First-principles data

The etch step (*NH)2(*O)SiF + HF(g) → (*NH)(*O)SiF2 + *NH2 (HF breaking the Si-N back bond) on amorphous Si2N2O with 1.7 NH2, 3.4 OH and 3.4 NH per nm² (at the Si that starts bonded to F at 1.59, O at 1.64, N at 1.69 and N at 1.71 Å, whose 1.71 Å bond breaks, 1.18 nm² cell) was studied in transition-state theory on r2SCAN+rVV10 (remark: this method missed its lab check on barriers; its edge-sharing tetrahedra may be unusually reactive; one patch of a glass that a learned potential made; one site of one small amorphous model; the surface is metastable, as it has a lower form), where its log base 10 of the number of barrier crossings per second per open site from the gas at 250 °C and 1 Torr equals -0.8, its log base 10 of the number of barrier crossings per second per open site from the gas at 600 °C and 1 Torr equals 0.4, its log₁₀ of the surface reaction rate constant k (s⁻¹) from the adsorbed state at 25 °C equals -3.5, its log₁₀ of the surface reaction rate constant k (s⁻¹) from the adsorbed state at 250 °C equals 3.2 and its log₁₀ of the surface reaction rate constant k (s⁻¹) from the adsorbed state at 600 °C equals 6.7.

Within LAK ΔSCF on r2SCAN geometries, an In atom (neighbours O at 2.11, 2.14, 2.19, 2.19, 2.23 and 2.35 Å; nearest metal Ga at 3.03 Å) in amorphous phase of In-Ga-Zn-O with 5:1:3 cation stoichiometry (undefected host, quenched structure no. 1) (remark: not checked against measurements; a learned potential made the glass) is found to have an indium 3d core-level binding energy minus its mean value in the film without defects of -0.06 eV.